First-principles data

At the r2SCAN+rVV10 level, Ni₆AuZn₅ (space group P2/m, #10) shows an E_form of -0.19 eV per atom.
At the vdW-DF-cx level, AlGeTe₃ (space group P3̄1m, #162) (remark: doubtful: it includes the strain energy of another functional's geometry) shows an E_form of -0.22 eV per atom.